DFT results

Calculations on the reaction Ru(C6H6)(g) + e⁻ → Ru(g) + C6H6⁺(g) + 2e⁻ with CCSD(T)//ωB97X-D3(BJ) (remark: not checked against measurements; some of this molecule's thresholds have a large triples correction; an atom's spin-orbit lowering may be too small) yield a thermochemical onset at 0 K of 11.28 eV.

With ωB97M-V//ωB97X-D3(BJ), we obtain for gaseous SiCpF2 (name: (cyclopentadienyl)difluorosilicon) a change in cation energy upon geometry optimization from the neutral structure (cation rearranges) of -2.15 eV and an energy change of the anion on optimisation from the neutral geometry to a rearranged minimum of -0.99 eV.

Calculations on an In atom (neighbours O at 2.07, 2.08, 2.13, 2.17 and 2.31 Å; nearest metal Ga at 3.01 Å; 2.65 Å from the defect) at interstitial H (charge 0; as a hydroxyl; nearest metals Ga at 2.4 Å, Ga at 2.6 Å, In at 2.7 Å, In at 2.8 Å and Ga at 2.8 Å) in amorphous oxide of In and Ga in the atomic ratio 1:1 with LAK on r²SCAN geometries (remark: not checked against measurements; a learned potential made the glass; the isotropic part lacks core polarization; this form is never the stable one in HSE06) yield an isotropic hyperfine constant A_iso of ¹¹⁵In of 315 MHz, a principal value of A(¹¹⁵In) with the smallest magnitude of 287 MHz, a middle eigenvalue of the In-115 hyperfine matrix (ordered by magnitude) of 292 MHz and a principal hyperfine parameter Aii of ¹¹⁵In (largest in magnitude) of 366 MHz.

Calculations on Ru_1 on clean InP(110) (not restricted to non-reactive adsorption) with GGA-PBEsol (remark: the same calculation in r2SCAN+rVV10 missed its lab check; an atom lies within the surface; it reacts with the surface, and a lower structure may well be missing) yield an energy required to remove the adatom from the surface to vacuum as a free atom of 5.68 eV.

Calculations on the reaction HCl(g) → HCl(surface, split or whole) on initially clean m-HfO2(001) with 2.8 HCl/nm² adsorbed (rearranged structure) (cell area 1.05 nm²) with HSE06//r²SCAN+rVV10 (remark: not checked against measurements) yield an avg. reaction energy, zero to current coverage of -1.81 eV and a mean energy change of the reaction on going from 0.9 nm⁻² to this coverage of -1.46 eV.

With r²SCAN, we obtain for an In atom (neighbours O at 2.11, 2.16, 2.18, 2.20, 2.24 and 2.28 Å; nearest metal Ga at 2.95 Å; 4.35 Å from the defect) at an O vacancy (charge +1; the missing O was bonded to 3 Ga; nearest metals Ga at 1.8 Å, Ga at 2.3 Å, Ga at 2.7 Å, Ga at 2.9 Å and Ga at 3.0 Å) in amorphous oxide of In and Ga in the atomic ratio 1:2 (remark: a learned potential made the glass; it may ionize in a larger cell; this form is never the stable one in HSE06) a s-orbital spin population in the atom's PAW sphere of 0.003 electrons, a p-projected spin density integrated over the atomic PAW sphere of 0.000 electrons and a d-projected spin population within the atomic PAW sphere of 0.000 electrons.

Calculations on the reaction Mo(C6H6)2 → C12H11Mo* + H* (by C-H scission) at a full inhibitor layer of acetic acid (bound by AcOH → C2H3O2* + ½ H2; 7.4 per nm²) on W (110), bare (supercell area of 1.48 nm²) with optB88-vdW//r²SCAN+rVV10 (remark: not checked against measurements; a structure isn't fully relaxed; from a constrained structure, not a true saddle; the inhibitors move aside, over an unknown barrier) yield a transition-state level, with the zero of energy at the separated reactants of 6.59 eV and an inhibitor-induced shift in transition-state energy (inhibited minus uninhibited surface, each at its best site) of 9.45 eV.

Calculations on an O atom (of a hydroxyl; neighbours In at 2.14 Å (which has 6 O), Zn at 2.21 Å (6 O); H at 0.981 Å; 0.98 Å from the defect) at interstitial H (charge +1; as a hydroxyl; nearest metals Zn at 2.5 Å, Zn at 2.5 Å, In at 2.6 Å, In at 2.8 Å and In at 3.1 Å) in InGaZnO4 in the amorphous phase with LAK on r²SCAN geometries (remark: such values missed their lab check; a learned potential made the glass; includes a lasting rearrangement of the glass) yield a ¹⁷O QCC (C_Q) of 6.04 MHz and an EFG asymmetry parameter η of 0.86.

With GGA-PBEsol, we obtain for a single Cu adatom on Ir(110) an energy change on swapping places with a surface atom of 0.713 eV.

With r²SCAN on r²SCAN+rVV10 geometries, we obtain for a surface O atom (bonded to Si, and to Hf of the adsorbate; 0.4 Å below the adsorbate-free surface's top heavy atom) beside the adsorbed product of the step O-Hf(NEtMe)2(OH)* + H2O → O-Hf(NEtMe)(OH)2* + HNEtMe (earlier: Hf(NEtMe)4 binds at O-H and loses NEtMe as HNEtMe, then H2O replaces the grafted group's NEtMe with OH, releasing HNEtMe) on α-cristobalite SiO2(101) with 4.9 single silanols per nm² (coverage 0.61 per nm²) (remark: the product may have lower forms) an O Bader charge (ground state) of -1.46 e and a Bader charge of O with the core hole (hole charge included) of -0.83 e.

Calculations on Ag at the Σ11 (332)[1-10] symmetric tilt grain boundary in fcc Cu (substituting for Cu, 3.34 solute atoms per nm²) with r²SCAN + Landauer transport (remark: this method missed its lab check on pure metals' clean boundaries; may not be converged) yield an added area-specific resistance vs. the undoped boundary of 0.014 fΩ m², a specific resistance of 0.196 fΩ m², a mean electron reflection probability of 18.0 % and a Landauer conductance per unit area of 0.9200 ×10¹⁵ S/m².

With TASK on r²SCAN geometries, we obtain for Nb-doped In2O3 (Ia-3, 6.25% of In sites substituted, 1.9×10²¹ cm⁻³) (ordered array of neutral impurities, 6 nearest-neighbor O, pure host's r2SCAN lattice, local symmetry 2, spin-orbit coupling neglected) (remark: not checked against measurements; another form is close in energy, and other methods may prefer it) a spin magnetic moment per dopant atom of 1.05 μ_B, an atom-resolved magnetic moment M(Nb) of 0.81 μ_B and a magnetic moment on the atoms neighboring Nb of -0.08 μ_B.

Calculations on N at the [1-210](10-13) STGB in hcp Ru (tilt axis [1-210], boundary plane (10-13)) (Γ = 1/0.67 atoms/nm²) with r²SCAN (remark: this method missed its lab check) yield an E_seg at the most stable segregation site, relative to an interstitial site in bulk Ru (negative if bound) of -1.35 eV.

With PBE0-D3(BJ)/SMD//B3LYP-D4, we obtain for the aqueous cleavage of the Si-Si bond of SiH(OH)-SiH2 in the ring SiH(OH)(SiH2)4 (a cluster model of amorphous silicon) by HF (3 further explicit waters, etchant at 1 mol/L, associative path) (remark: this method missed its lab check) a Δ‡G at 25 °C (greatest increase from the reactants or any preceding local minimum) of 73.2 kJ/mol and a decadic logarithm of the Eyring–Polanyi rate per bond in s⁻¹ at 25 °C with etchant at 1 mol dm⁻³ of 0.0.

Calculations on the band of the bend of NH bonded to Mo and N (mixed with the rock of NH2 bonded to N; the higher in wavenumber of 2 such; one mode per cell) at the reacting site after the step N-MoF5* + N2H4 → N-MoF4(NHNH2)* + HF (earlier: MoF6 binds at N-H and loses F as HF; one surface proton had also moved) on β-Si3N4(0001) surface terminated with 6.0 NH2 and 6.0 NH per nm² (simulation cell of 1.5 nm²) with GGA-PBEsol (remark: such values missed their lab check in r2SCAN+rVV10; the product may have lower forms) yield a ν̃_harm of 1416 cm⁻¹.

With transition-state theory on rev-vdW-DF2//r²SCAN+rVV10, we obtain for the reaction [C4H9S]* + Mo(NtBu)2(NMe2)2 → NMe2* + [C4H9S]Mo(NtBu)2(NMe2) (Mo(NtBu)2(NMe2)2 = bis(tert-butylimido)bis(dimethylamido)molybdenum) at a full inhibitor layer of butanethiol (bound by BuSH → C4H9S* + ½ H2; 5.6 per nm²) on bare TiN(100) (1.78 nm² cell, gas at 10 Pa) (remark: not checked against measurements; from a constrained structure, not a true saddle; the reference layer relaxed to a lower form; with estimated vibrations) a common logarithm of the forward reaction rate coefficient (per second, from the adsorbed state) at 250 °C of -74.9.

Calculations on interstitial Cl in amorphous In-Ga-Zn oxide (In:Ga:Zn = 3:2:1) (at a site where it rests at charge -1 as a chloride ion, with Cl bonded to Ga at 2.44 Å, In at 2.55 Å, In at 2.69 Å, Fermi level at the conduction band minimum, against ½Cl2) with HSE06 (relaxed in HSE06) (remark: a learned potential made the glass; not checked against measurements; one site in one model) yield a defect formation energy, q = -1 of -0.24 eV.

With r²SCAN + T-matrix and Boltzmann transport, we obtain for manganese on the aluminum site (MnAl) in α-Al2O3 (defect conc. 1E20/cm3, q = -1, 5 unpaired e⁻, directional avg., excl. free-carrier scattering) (remark: this method missed its lab check on dopants that give free carriers; the defect's scattering is probably a little low; leaves out scattering by the defect's spin or reorientation) a kL (T = 200 K) of 55.7 W m-1 K-1, a kL (T = 400 K) of 23.3 W m-1 K-1 and a kL (T = 600 K) of 15.5 W m-1 K-1.

With HSE06-D3(BJ)//r²SCAN+rVV10, we obtain for the etch step (*Si)SiF3 + H2O(g) → *SiH + SiF3(OH)(g) (H2O breaking the last Si-Si back bond; once the site has reacted with 2 F2) on F-terminated Si(100)-(2×1) (one F per dimer atom) (in-plane cell area of 1.18 nm²) (remark: its k-points omit Γ, so the gap may be too wide; may include the relief of strain in an etched pit) a calculated band gap Eg of the thin slab after reaction (surface states included, any gas-phase product removed) of 2.09 eV, a highest occupied energy level of the slab relative to vacuum after the reaction step and removal of any gaseous product of -7.15 eV and a position of the slab's lowest empty electronic level after the step and loss of any gaseous product (vacuum level set to zero) of -5.07 eV.

With transition-state theory on r²SCAN+rVV10, we obtain for tetrakis(dimethylamido)zirconium adsorbed on Mo (110), bare (cell footprint 1.12 nm², gas pressure set to 10 Pa) (remark: crowded by its periodic images) a common logarithm of the fraction of sites occupied by the intact molecule at equilibrium at 250 °C, disregarding reactions of 0.0.

Calculations on gaseous V(OMe)⁺ (quartet, cation of: methoxovanadium) with ωB97X-D3(BJ) yield an interatomic distance d(V-O) of 1.698 Å.

Calculations on the gas-phase reaction GeH3(OtBu) → GeH3(OH) + Me2C=CH2 with CCSD(T)//PBE0-D3(BJ) (remark: not checked against measurements) yield an enthalpy of activation at 298 K (one step) of 247.9 kJ/mol.

With PBE0-D3(BJ), we obtain for gaseous SiF3(SH) a total dipole moment of 1.58 D, a highest occupied molecular orbital (HOMO) energy of -8.58 eV, a calculated energy difference between the LUMO and the HOMO of 7.91 eV, a zero-point energy (ZPE) of 50.2 kJ/mol, a molar entropy under standard conditions of pressure, 298 K of 331 J/(mol K) and a harmonic wavenumber of the strongest infrared band of 867 cm⁻¹.

With r²SCAN-D4//ωB97X-D3(BJ), we obtain for the gas-phase dissociative ionization e⁻ + MoCpBr → MoCp + Br⁺ + 2 e⁻ (remark: not checked against measurements) a thermochemical onset at 0 K of 16.49 eV.